DFT results

Calculations on a freestanding NW (wire axis ∥ [100], D = 1.52 nm) of Nb (space group Im3̄m) (periodic cell containing 33 atoms) with r2SCAN (remark: magnetic here, unlike the bulk, perhaps spuriously; functionals differ widely on its moments; its moments gain little, and may vanish with more k-points) yield a DOS at EF of 1.19 states/(eV atom).
With r2SCAN-D4//ωB97X-D3(BJ), we obtain for the gas-phase dissociation c-C3F6O → C2F3O (SMILES F[C]1OC1(F)F) + CF3 (parent molecule: hexafluoropropylene oxide) (remark: not checked against measurements) a bond dissociation energy D_0 of 3.86 eV.